DFT results

crystal & symmetry & system & theory & work function Φ [eV] \\
\hline
tetragonal MoNi$_2$Zn & P4/mmm & (110) facet, 5.6 Å thick film & r2SCAN & 4.56 \\
YbPtGe & Pnma & (001) surface, 7.4 Å film & HSE06 & 3.06 \\